DFT results

When Cs$_{3}$LaNd$_{2}$Se$_{6}$ (C2/m, No. 12) is calculated with r2SCAN+rVV10, the Nd–Se nearest-neighbor distance is 2.98 angstrom, the La–Se nearest-neighbor distance is 3.02 angstrom and the Cs–Se nearest-neighbor distance is 3.58 angstrom.
When V2SnC (R-3m) is calculated with r2SCAN meta-GGA, the V–C nearest-neighbor distance is 2.05 angstrom and the V–Sn nearest-neighbor distance is 2.93 angstrom.
When CuTeY$_{2}$ (Cmcm, No. 63) is calculated with r2SCAN+rVV10, the nearest-neighbour Cu–Cu distance is 2.65 angstrom, the Y–Cu nearest-neighbor distance is 2.91 angstrom and the Y–Te nearest-neighbor distance is 3.08 angstrom.
We ran r2SCAN meta-GGA on ZnPd2PtO6 (Cmmm) and found that its Pt–O nearest-neighbor distance is 1.94 angstrom, its Pd–O nearest-neighbor distance is 2.01 angstrom and its Zn–O nearest-neighbor distance is 2.15 angstrom.
We ran r2SCAN+U on Cl$_{9}$Cs$_{3}$Li$_{2}$U (P-3m1, No. 164) and found that its Li–Cl nearest-neighbor distance is 2.34 angstrom, its U–Cl nearest-neighbor distance is 2.63 angstrom and its Cs–Cl nearest-neighbor distance is 3.57 angstrom.
When Ca$_{16}$Mg$_{3}$Sn$_{13}$ (Amm2, No. 38) is calculated with r2SCAN meta-GGA, the nearest-neighbour Mg–Mg distance is 3.00 angstrom, the Mg–Sn nearest-neighbor distance is 3.01 angstrom, the nearest-neighbour Sn–Sn distance is 3.01 angstrom and the Ca–Sn nearest-neighbor distance is 3.20 angstrom.
When AsFeTe (P2$_{1}$, No. 4) is calculated with r2SCAN meta-GGA, the Fe–As nearest-neighbor distance is 2.33 angstrom and the Fe–Te nearest-neighbor distance is 2.46 angstrom.
When As$_{3}$S$_{2}$Sc$_{6}$Te (C2/m, No. 12) is calculated with r2SCAN meta-GGA, the Sc–As nearest-neighbor distance is 2.61 angstrom, the Sc–S nearest-neighbor distance is 2.67 angstrom and the Sc–Te nearest-neighbor distance is 2.87 angstrom.